{"compound": "gas-phase ion-pair formation e⁻ + ZnMeCl → ZnMe⁺ + Cl⁻ + e⁻", "method": "ωB97M-V//ωB97X-D3(BJ)", "remark": "not checked against measurements", "thermochemical threshold at 0 K [eV]": 8.37}
{"compound": "Sn(NH2)⁺ + NH2 + 2e⁻ channel in electron ionization of gas-phase Sn(NH2)2", "method": "B2GP-PLYP-D3(BJ)//ωB97X-D3(BJ)", "remark": "not checked against measurements", "thermochemical threshold at 0 K [eV]": 9.77}
{"compound": "gas-phase dissociative electron attachment e⁻ + CuCp(PF3) → Cu(PF3) + Cp⁻", "method": "ωB97M-V//ωB97X-D3(BJ)", "remark": "not checked against measurements", "thermochemical threshold at 0 K [eV]": 2.07}
{"compound": "gas-phase dissociative electron attachment e⁻ + ZnF(acac) → ZnF⁻ + acac", "system": "acac: acetylacetonato", "method": "r2SCAN-D4//ωB97X-D3(BJ)", "remark": "not checked against measurements", "thermochemical threshold at 0 K [eV]": 2.12}